Simulation summary

Sc2Te3 (#148), (11-20) slab, 10.6 Å thick | r2SCAN+SOC (remark: doubtful: it includes the strain energy of another functional's geometry) | surface formation energy 0.6 J/m^2